Computed values

r2SCAN meta-GGA run on RuAl [Pm-3m], Ge substituting for Ru at the unstable stacking fault for [001] slip on the (110) plane (remark: this method probably overstates the magnetism) finished: magnetic moment of the germanium atom on the lattice site closest to the fault = 0.00 Bohr magnetons, magnetic moment of the germanium atom at a site remote from the fault plane = 0.00 Bohr magnetons
r2SCAN meta-GGA run on Ti2N [P42/mnm], vacancy-assisted Ge migration, Ti-site substitutional–vacancy pair, vacancy also on the Ti site finished: m_Ge, lowest-energy state = 0.0 Bohr magnetons, relaxation volume in the lowest-energy state = 0.1 Å3, nearest germanium-titanium separation in the lowest-energy state = 2.47 Å, nearest germanium-nitrogen separation in the lowest-energy state = 2.97 Å